formula & symmetry & functional & remark & E$_{form}$ [eV/atom] \\
\hline
C6 Ge2 Si5 Zr3 & P3m1 & HSE06 & doubtful: it includes the strain energy of another functional's geometry & 0.01 \\
Cd2 Hg1 S1 Se2 & P$\bar{3}$m1 & PBEsol & - & -0.34 \\